bixbyite In<sub>2</sub>O<sub>3</sub>, Zn-Si pair (Zn<sub>In</sub>–Si<sub>In</sub>), charge +1, spin 1/2, on the In site with 6 O at a mean 2.19 Å and the In site with 6 O at a mean 2.19 Å, about C1 symmetry, nucleus: O with 1 Si at 1.65 Å and 1 In at 2.33 Å, 2.23 Å from the atom with the most spin
functional: DD-PBE0 on HSE06 geometries
remark: a lower, rearranged state exists
isotropic hyperfine parameter a for ¹⁷O: -46.3 MHz
anisotropic part b of the ¹⁷O hyperfine interaction (A∥ = a<sub>iso</sub> + 2b): -68.6 MHz
e²qQ/h for ¹⁷O: 6.97 MHz
atomic spin population (Voronoi partitioning): 0.416 electrons

quartz (SiO<sub>2</sub>) (space group P3<sub>2</sub>21), vacancy-S pair (Vac<sub>Si</sub>–S<sub>O</sub>), charge -1, spin 1/2, about C1 symmetry, nucleus: O with 2 Si at 1.61 to 1.80 Å, part of the defect, 2.74 Å from the atom with the most spin
functional: DD-PBE0 on HSE06 geometries
remark: this charge is never the stable one
isotropic hyperfine parameter a for ¹⁷O: 2.08 MHz
anisotropic part b of the ¹⁷O hyperfine interaction (A∥ = a<sub>iso</sub> + 2b): -0.62 MHz
e²qQ/h for ¹⁷O: -6.79 MHz
atomic spin population (Voronoi partitioning): 0.001 electrons

monoclinic HfO2 (space group P21/c), Pb on Hf's site, charge -1, spin 1/2, about C1 symmetry, nucleus: O with 3 Hf at 2.12 to 2.21 Å and 1 Pb at 2.40 Å, 2.4 Å from the atom with the most spin
functional: DD-PBE0 on HSE06 geometries
remark: this charge is never the stable one
isotropic hyperfine parameter a for ¹⁷O: -31.9 MHz
anisotropic part b of the ¹⁷O hyperfine interaction (A∥ = a<sub>iso</sub> + 2b): -10.2 MHz
e²qQ/h for ¹⁷O: -0.67 MHz
atomic spin population (Voronoi partitioning): 0.068 electrons

rutile (TiO<sub>2</sub>), Ti-site Co, charge 0, spin 1/2, about C1 symmetry, nucleus: O with 2 Ti at 1.87 to 2.07 Å and 1 Co at 1.89 Å, 1.89 Å from the atom with the most spin
functional: HSE
remark: a lower, rearranged state exists
isotropic hyperfine parameter a for ¹⁷O: -1.10 MHz
anisotropic part b of the ¹⁷O hyperfine interaction (A∥ = a<sub>iso</sub> + 2b): 7.23 MHz
e²qQ/h for ¹⁷O: -5.84 MHz
asymmetry of the EFG tensor: 0.41
atomic spin population (Voronoi partitioning): -0.019 electrons
net p-electron spin within the atom's projector augmented-wave sphere: -0.018 electrons

cubic Y2O3 (space group Ia-3), Zr on Y's site, charge 0, spin 1/2, on the Y site with 6 O at a mean 2.28 Å, about C3 symmetry, nucleus: O with 4 Y at 2.25 to 2.32 Å, 5.75 Å from the atom with the most spin, mean of 3 alike
functional: PBEsol on HSE06 geometries
isotropic hyperfine parameter a for ¹⁷O: -4.01 MHz
anisotropic part b of the ¹⁷O hyperfine interaction (A∥ = a<sub>iso</sub> + 2b): -0.26 MHz
e²qQ/h for ¹⁷O: -0.99 MHz
atomic spin population (Voronoi partitioning): 0.003 electrons

MgO, vacancy-Sc pair (Vac<sub>Mg</sub>–Sc<sub>Mg</sub>), charge +2, spin 3/2, about C2v symmetry, nucleus: O with 6 Mg at 2.09 to 2.13 Å, 5.12 Å from the atom with the most spin, mean of 2 alike
functional: PBEsol on HSE06 geometries
isotropic hyperfine parameter a for ¹⁷O: -0.47 MHz
anisotropic part b of the ¹⁷O hyperfine interaction (A∥ = a<sub>iso</sub> + 2b): -2.24 MHz
e²qQ/h for ¹⁷O: -0.86 MHz
atomic spin population (Voronoi partitioning): 0.048 electrons

m-ZrO<sub>2</sub>, Zr-site Pd, charge +2, spin 1, about C1 symmetry, nucleus: O with 3 Zr at 2.03 to 2.22 Å, 2.72 Å from the atom with the most spin
functional: PBEsol on HSE06 geometries
remark: a lower, rearranged state exists
isotropic hyperfine parameter a for ¹⁷O: -3.39 MHz
anisotropic part b of the ¹⁷O hyperfine interaction (A∥ = a<sub>iso</sub> + 2b): -6.85 MHz
e²qQ/h for ¹⁷O: -1.64 MHz
atomic spin population (Voronoi partitioning): 0.095 electrons

sapphire (Al<sub>2</sub>O<sub>3</sub>), O-Hf pair (O<sub>i</sub>–Hf<sub>Al</sub>), charge +2, spin 1/2, about C1 symmetry, nucleus: O with 4 Al at 1.87 to 2.03 Å, 3.55 Å from the atom with the most spin
functional: r2SCAN on HSE06 geometries
remark: in a test radical the isotropic part was over 25% off the all-electron value
isotropic hyperfine parameter a for ¹⁷O: -5.13 MHz
anisotropic part b of the ¹⁷O hyperfine interaction (A∥ = a<sub>iso</sub> + 2b): -3.59 MHz